At the rev-vdW-DF2 level, SiH3 adsorbed on Si-terminated TaSi2(10-12) (remark: this method missed its lab check) shows a ΔEf [SiH4(g)/H2(g) reference] of -0.89 eV.

According to r2SCAN, one F atom replacing one O atom in a-InGaZnO4 (O site with d(O–Zn) = 1.97 Å and d(O–In) = 2.06, 2.20, 2.21 Å in the defect-free cell, εF at CBM, μ = ½E(F2) and ½E(O2)) (remark: a learned potential made the glass; not checked against measurements; one site in one model; the ion has left its site, so it's more like an interstitial near a neutral vacancy) has a formation energy at charge -1 of -0.22 eV.

According to optB88-vdW//rev-vdW-DF2, CH3CH2C(ads) on Ir(211) (remark: the same calculation in rev-vdW-DF2 missed its lab check) has a ΔEf [CH4(g)/H2(g) reference] of 1.28 eV.

At the optB88-vdW//rev-vdW-DF2 level, cyclo[CCH2CH2CHCHCH2CH2CH] adsorbed on Rh(211) (remark: the same calculation in rev-vdW-DF2 missed its lab check) shows a ΔEf [CH4(g)/H2(g) reference] of 5.90 eV.

At the RPBE//rev-vdW-DF2 level, CNH2 adsorbed on Si-terminated HfSi(210) (axes b < c < a) (remark: the same calculation in rev-vdW-DF2 missed its lab check) shows a formation energy relative to CH4(g), NH3(g) and H2(g) of 1.98 eV.

At the PBEsol on r2SCAN geometries level, a neutral Ta monovacancy (VTa) in Ta4N3 (I4/mmm) (ordered alloy, μ at each rich limit fixed by the pure element or where vacancies form spontaneously, secondary phases not included) (remark: not checked against measurements) shows a defect formation energy (Ta-rich) of 1.01 eV and a defect formation energy (N-rich) of 0.00 eV.

At the r2SCAN+rVV10//rev-vdW-DF2 level, atomic O adsorbed on Mo(110) precovered with 1.7 PhEt per nm² (1.75 nm² cell, PhEt: ethylbenzene) (remark: the same calculation in rev-vdW-DF2 missed its lab check on clean surfaces; the search may have missed a lower arrangement of the layer) shows a ΔEf [H2O(g)/H2(g) reference] of -1.98 eV.

At the r2SCAN level, O vacancy near the amorphous HfO2/amorphous InGaZn4O7 interface (6.7 Å deep in a-InGaZn4O7 from interface 1, bonded to 2 Ga and 1 Zn, for EF at the valence band edge of a-InGaZn4O7 and O2 molecules as the reservoir) (remark: one site in one model; not checked against measurements) shows a formation energy of the defect with charge q = +1 of 2.99 eV and a formation energy of the defect with charge q = 0 of 3.80 eV.

According to RPBE//rev-vdW-DF2, Ti(CH3CH(CH3)O)2 adsorbed on Al-terminated γ-TiAl(110) (remark: the same calculation in rev-vdW-DF2 missed its lab check; may include the slab's own magnetism) has an E_form using solid Ti and CH4, H2O and H2 gases as references of 2.61 eV.

At the RPBE//rev-vdW-DF2 level, CH3CH(ads) on Co(0001) (remark: the same calculation in rev-vdW-DF2 missed its lab check) shows a ΔEf [CH4(g)/H2(g) reference] of 2.22 eV.

According to DD-PBE0, interstitial O in amorphous In2O3 (at a site where it rests at charge 0 as a peroxide ion, with O bonded to In at 2.17 Å, In at 2.46 Å, In at 2.46 Å, and O bonded to In at 2.12 Å, In at 2.22 Å, Fermi level at the conduction band minimum, against ½O2) (remark: a learned potential made the glass; not checked against measurements, and a related check on crystals missed; one site in one model; includes a lasting rearrangement of the glass) has a formation energy at charge 0 of 0.89 eV and a formation energy at charge -2 of -0.37 eV.

According to r2SCAN+rVV10//rev-vdW-DF2, SiHN(C(CH3)(NCH(CH3)2))(CH(CH3)2) adsorbed on Co/Si-terminated CoSi(100) (remark: the same calculation in rev-vdW-DF2 missed its lab check; the slab's lower magnetic state isn't used) has a formation energy w.r.t. CH4(g) + NH3(g) + SiH4(g) + H2(g) of 5.05 eV.